Simulation summary

Task: estimate the GGA-PBEsol result for zinc-blende AlAs (space group F-43m) (+0.8% biaxial strain in the (110) plane).
Answer: harmonic average of the effective mass of holes over crystal directions 0.227 m₀

Task: estimate the GGA-PBE result for Al3P2As (space group I-4m2).
Answer: harmonic average of the effective mass of holes over crystal directions 0.307 m₀, polycrystalline shear modulus in the Voigt-Reuss-Hill approximation 44.54 GPa, modulus of elasticity (Hill average) 112.1 GPa, elastic stiffness c11 145.5 GPa and elastic stiffness c12 30.10 GPa

Q: What does r²SCAN give for B5N2P3 (space group Imm2) (remark: doubtful)?
A: The harmonic average of the effective mass of holes over crystal directions is 0.289 m₀.

Q: What does GGA-PBE give for Ta<sub>2</sub>ZrMgO<sub>8</sub> (space group Cm, No. 8) (remark: doubtful)?
A: The harmonic average of the effective mass of holes over crystal directions is 1.513 m₀.

Task: estimate the GGA-PBEsol result for Sn<sub>3</sub>Cd<sub>3</sub>Cu<sub>2</sub>O<sub>8</sub> (space group C2, No. 5).
Answer: harmonic average of the effective mass of holes over crystal directions 1.156 m₀

Task: estimate the GGA-PBE result for Zr<sub>2</sub>LaNaO<sub>6</sub> (space group I-42m, No. 121).
Answer: harmonic average of the effective mass of holes over crystal directions 1.221 m₀

Task: estimate the PBEsol+D3(BJ) result for AlGa<sub>2</sub>As<sub>3</sub> (space group Imm2, No. 44) (-2% biaxial strain in the (001) plane).
Answer: harmonic average of the effective mass of holes over crystal directions 0.149 m₀, energy difference ΔE with respect to the unstrained lattice 6.679 meV/atom and mean in-plane normal stress in the tension-positive convention -2.432 GPa

Task: estimate the GGA-PBEsol result for OsSb2 (space group Pnnm) (-2% uniaxial strain along [100]).
Answer: harmonic average of the effective mass of holes over crystal directions 0.406 m₀, energy difference ΔE with respect to the unstrained lattice 5.709 meV/atom and uniaxial tensile stress (negative in compression) -4.265 GPa

Q: What does GGA-PBEsol give for Nb<sub>2</sub>TaK<sub>3</sub>O<sub>9</sub> (space group Cmmm, No. 65) (+1% uniaxial strain along [010]) (remark: doubtful)?
A: The harmonic average of the effective mass of holes over crystal directions is 1.453 m₀.

Task: estimate the PBEsol+D3(BJ) result for LaAgSeTe (space group P21/c).
Answer: harmonic average of the effective mass of holes over crystal directions 0.302 m₀, polycrystalline shear modulus in the Voigt-Reuss-Hill approximation 30.24 GPa, modulus of elasticity (Hill average) 78.12 GPa, polycrystalline Poisson's ratio ν (Hill average) 0.292 and speed of sound (longitudinal, polycrystalline) 3.681 km s⁻¹

Q: What does LDA give for PbZnS2 (space group Cm) (+0.75% biaxial strain in the (010) plane)?
A: The harmonic average of the effective mass of holes over crystal directions is 0.459 m₀.

Q: What does GGA-PBEsol give for AlScLu<sub>2</sub>O<sub>6</sub> (space group P-6m2, No. 187)?
A: The harmonic average of the effective mass of holes over crystal directions is 1.505 m₀, the polycrystalline shear modulus in the Voigt-Reuss-Hill approximation is 79.67 GPa, the modulus of elasticity (Hill average) is 208.1 GPa, the elastic stiffness c11 is 273.4 GPa and the elastic stiffness c12 is 138.2 GPa.